[r2SCAN] α-GaN, pair made of Ga-site Mn and Ga-site Si, charge +1, Cs symmetry, local vibrational mode: the 5th highest of 8, mostly of atoms other than the defect's Si, in a phonon gap (remark: its lab check passed, but had no case like this): change in harmonic wavenumber when the defect's silicon-28 atom is replaced by silicon-30 = -0.8 cm-1, harmonic wavenumber shift Δν for ¹⁵N-for-¹⁴N substitution at one nitrogen atom 1.75 Å from the defect's silicon = -8.5 cm-1
[r2SCAN] zinc-blende InP in F-43m, Be on In's site next to N on P's site, charge +2, Cs symmetry, local vibrational mode: the 9th highest of 9 found about its light atoms, in a phonon gap (remark: its lab check passed, but had no case like this): Δω_harm (¹⁴N → ¹⁵N at the defect N) = -3.1 cm-1
[r2SCAN] rutile SnO2, pair made of O-site N and O-site N, charge -1, Cs but nearly C2h symmetry, local vibrational mode: the 2nd highest of 2, mainly a stretch of Sn-N (remark: its lab check passed, but had no case like this; may lie within the host's longitudinal optical band): Δω_harm (¹⁶O → ¹⁸O at a nearby O site) = -5.0 cm-1
[r2SCAN] zinc-blende Si0.5Ge0.5, pair made of Ge-site B and Si-site Sb, an ordered alloy, charge 0, C3v symmetry, local vibrational mode: the 3rd highest of 3, 2-fold degenerate, in a phonon gap (remark: its lab check passed, but had no case like this): change in harmonic wavenumber when the defect's boron-11 atom is replaced by boron-10 = 1.6 cm-1
[r2SCAN] beta-Ga2O3 in C2/m, Li on Ga's site next to N on O's site, charge +2, at a 3-fold site of O and a 4-fold site of Ga, C1 symmetry, local vibrational mode: the 2nd highest of 3, an asymmetric O-N-O stretch (remark: its lab check passed, but had no case like this): Δω_harm (¹⁴N → ¹⁵N at the defect N) = -20.5 cm-1
[r2SCAN] α-quartz GeO2 in P3121, No. 152, pair made of Ge-site Al and H in an interstitial position, charge 0, C1 symmetry, local vibrational mode: the 2nd highest of 6, a bend or wag of H across its bond to O: ¹⁶O → ¹⁸O isotope shift of the harmonic frequency for an O atom 0.98 Å from the defect H atom = -5.2 cm-1
[r2SCAN] zinc-blende GaAs in F-43m, No. 216, pair made of As-site C and Li in an interstitial position, charge 0, C3v symmetry, local vibrational mode: the highest of 4, mainly a stretch of Ga-C: change in harmonic vibrational wavenumber on substituting ⁶Li for ⁷Li in the defect = 1.4 cm-1, harmonic isotopic shift Δν relative to ¹²C on ¹³C labeling of the defect's C atom = -19.8 cm-1